1. SiHOH* → SiOH* + H* on Ru(0001): r²SCAN+rVV10//rev-vdW-DF2 (remark: the same calculation in rev-vdW-DF2 missed its lab check; a bond is so stretched that an adsorbate may be little more than its pieces; no saddle was found on the path) energy of the highest point on the proposed path relative to the adsorbed reactant 0.00 eV
2. oxygen atom at a regular site near the amorphous SiO2/amorphous InGaZnO4 interface, 1.2 Å into the amorphous InGaZnO4 from interface 2, total charge +1, reaction: O-H → H on another O, sought towards the channel's middle: HISS (remark: one path at one site in one model; not checked against measurements) forward energy barrier 0.21 eV, reverse barrier 0.44 eV, ΔE_rxn -0.23 eV
3. aqueous conversion of [SiO(C2H3NO2)(OH)2]²⁻ (tetrahedral, singlet, ligand bound by 1 O on N) to [Si(C2H3NO2)(OH)4]²⁻ (trigonal bipyramidal, singlet, ligand bound by 1 O on N), balanced by liquid water; ligand, in any protonation state: acetohydroxamate: r²SCAN-D4/SMD//B3LYP-D4 with no outer waters (remark: not checked against measurements) standard Gibbs free energy change at 25 °C 6.2 kJ/mol
4. gaseous CHFI, name: fluoroiodomethyl radical: binary-encounter-Bethe (BEB) theory on Hartree-Fock orbitals with an ωB97M-V threshold (remark: not checked against measurements) total electron impact ionisation cross-section at 70 eV 7.83 Å², total electron impact ionisation cross-section at 100 eV 7.53 Å², total electron impact ionisation cross-section at 200 eV 5.92 Å², total electron impact ionisation cross-section at 500 eV 3.48 Å², total electron impact ionisation cross-section at 1000 eV 2.11 Å²